Calculated properties

Within r2SCAN+rVV10, the (311) facet of Sc5O7 (space group C2/m, monoclinic) is found to have a surface formation energy of 1.2 J m⁻².
The (10-11) facet of Zr2CSe MAX phase was studied in r2SCAN+rVV10, where its surface formation energy equals 2.1 J m⁻².
Within r2SCAN+rVV10, the (021) surface of TlSb15Br48 (space group Cm) is found to have a surface formation energy of 0.2 J m⁻².
Within r2SCAN meta-GGA, the (01-15) facet of Ni5O8 (space group R-3m, rhombohedral) (remark: may be polar) is found to have a surface formation energy of 1.2 J m⁻².
Within r2SCAN+rVV10, the (0001) surface of Pd7Ag2 (space group P-31m) is found to have a surface formation energy of 1.7 J m⁻².
The (001) surface of In2Zr3Te6 (space group C2/m) was studied in r2SCAN+rVV10, where its surface formation energy equals 0.3 J m⁻².
The (10-17) surface of CrSe7F48 (space group R-3) (no spin) was studied in r2SCAN+rVV10, where its surface formation energy equals 0.1 J m⁻².
Within r2SCAN+rVV10, the (01-12) facet of calcium hexafluorosilicate (CaSiF6) (space group R-3, rhombohedral) is found to have a surface formation energy of 0.5 J m⁻².
Within r2SCAN meta-GGA, the (010) facet of arsenopyrite-type rhodium diantimonide is found to have a surface formation energy of 1.0 J m⁻².
The (111) facet of ε-dititanium nitride was studied in r2SCAN meta-GGA, where its surface formation energy equals 2.5 J m⁻².
Within r2SCAN meta-GGA, the (010) facet of ZrZn2Ge2 (space group Cmcm, orthorhombic) is found to have a surface formation energy of 1.0 J m⁻².
Within r2SCAN meta-GGA, the (91-1) facet of Bi5TiNbWO15 (space group C2, monoclinic) is found to have a surface formation energy of 0.8 J m⁻².
The (001) facet of Ca4PtCu3 (space group Pmm2, orthorhombic) (alternative termination) was studied in r2SCAN meta-GGA, where its surface formation energy equals 0.6 J m⁻².
Within r2SCAN meta-GGA, the (10-11) facet of SmIr3B2 (space group P6/mmm, hexagonal) is found to have a surface formation energy of 1.8 J m⁻².
Within r2SCAN meta-GGA, the (010) facet of Sr2ZnSi3 (space group Fmmm, orthorhombic) is found to have a surface formation energy of 1.0 J m⁻².
The (001) facet of ThCr2Si2-type ScCo2Si2 (different surface termination, without spin polarization) was studied in r2SCAN meta-GGA, where its surface formation energy equals 1.9 J m⁻².
The (11-2) facet of Ag3InI6 (space group C2, monoclinic) was studied in r2SCAN+rVV10, where its surface formation energy equals 0.2 J m⁻².
Within r2SCAN+U, the (100) facet of V2Mo2O11 (space group P21/m, monoclinic) is found to have a surface formation energy of 0.2 J m⁻².
The (001) facet of ZrPd2Cu (space group Pmmn, orthorhombic) was studied in r2SCAN meta-GGA, where its surface formation energy equals 1.5 J m⁻².
Within r2SCAN meta-GGA, the (110) facet of Ho2Nb3Si4 (space group P21/c, monoclinic) is found to have a surface formation energy of 2.2 J m⁻².
Within r2SCAN+rVV10, the (13-1) facet of Cu2GeSeS2 (space group Cc, monoclinic) (remark: may be polar) is found to have a surface formation energy of 0.6 J m⁻².
The (10-11) facet of Pt2Si3 (space group P63/mmc, hexagonal) was studied in r2SCAN meta-GGA, where its surface formation energy equals 1.3 J m⁻².
Within r2SCAN meta-GGA, the (010) facet of Ta11PdSi24 (space group C2, monoclinic) is found to have a surface formation energy of 2.1 J m⁻².
The (20-1) facet of Y6C2N (space group C2/m, monoclinic) was studied in r2SCAN+D4, where its surface formation energy equals 0.9 J m⁻².
The (114) surface of Ba3Pt4As4 (space group Immm) was studied in r2SCAN meta-GGA, where its surface formation energy equals 0.6 J m⁻².
The (01-12) facet of Hf3Co8Cu (space group R3m, rhombohedral) was studied in r2SCAN meta-GGA, where its surface formation energy equals 2.5 J m⁻².
Within r2SCAN meta-GGA, the (0001) facet of LaIr3 (space group R-3m, rhombohedral) (alternative termination) is found to have a surface formation energy of 1.7 J m⁻².
Within r2SCAN+rVV10, the (110) facet of BeSiAsP (space group I212121, orthorhombic) is found to have a surface formation energy of 1.2 J m⁻².
The (010) surface of SrMn2F6 (space group Pnma) was studied in r2SCAN+U, where its surface formation energy equals 0.7 J m⁻².
The (31-2) facet of Ba8Au5 (space group C2/m, monoclinic) was studied in r2SCAN meta-GGA, where its surface formation energy equals 0.3 J m⁻².
The (211) facet of CsCl-type RuGa was studied in r2SCAN+rVV10, where its surface formation energy equals 2.5 J m⁻².
The (013) facet of Rb2AgNbS4 (space group Fddd, orthorhombic) was studied in r2SCAN meta-GGA, where its surface formation energy equals 0.2 J m⁻².